DFT results

Crystal; System; Functional; Remark; Result
hydroxylated monoclinic HfO2(-111), with 2.3 terminal OH and 2.3 bridging OH per nm²; "surface O atom (bonded to 3 Hf, and to Ge of the adsorbate; 1.3 Å below the adsorbate-free surface's top heavy atom) beside reacted GeCl4 (split into Cl3Ge (on Hf and O) and Cl (on Hf)), coverage 0.76 per nm²"; PBEsol ΔSCF on r2SCAN+rVV10 geometries; "its lab check passed, but had no case like this; other products may be lower"; "EB(O 1s) (adsorbate-free surface E_vac = 0, calibrated to one experimental line) 535.24 eV; EB(O 1s) − EB(substrate O 1s) -0.11 eV"
a-SiO2 with OH coverage of 4.1 nm⁻²; "surface O atom (bonded to Si, and to Si of the adsorbate; 0.3 Å below the adsorbate-free surface's top heavy atom; one of 2 alike) beside the adsorbed product of the step O-H* + O-SiH2Me* → (O)2SiHMe* + H2 (earlier: SiH3Me binds at O-H and loses H as H2), θ = 0.69 nm⁻²"; r2SCAN ΔSCF on r2SCAN+rVV10 geometries; "its lab check passed, but had no case like this; one small patch, and a learned potential made the glass; the surface is metastable, as it has a lower form; the product may have lower forms"; "EB(O 1s) (adsorbate-free surface E_vac = 0, calibrated to one experimental line) 538.19 eV; EB(O 1s) − EB(substrate O 1s) -0.02 eV; initial-state component of the O 1s binding energy shift with respect to the substrate line -0.14 eV; relaxation contribution to the O 1s chemical shift with respect to the substrate peak 0.12 eV"
bare amorphous Al2O3; "surface O atom (bonded to 2 Al, and to Ga of the adsorbate; 0.2 Å below the adsorbate-free surface's top heavy atom) beside reacted GaMe3 (split into C2H6Ga (on O) and CH3 (on Al)), coverage 0.90 per nm²"; r2SCAN ΔSCF on r2SCAN+rVV10 geometries; "its lab check passed, but had no case like this; one small patch, and a learned potential made the glass; other products may be lower"; "EB(O 1s) (adsorbate-free surface E_vac = 0, calibrated to one experimental line) 536.20 eV; EB(O 1s) − EB(substrate O 1s) -0.67 eV; initial-state component of the O 1s binding energy shift with respect to the substrate line -0.55 eV; relaxation contribution to the O 1s chemical shift with respect to the substrate peak -0.12 eV"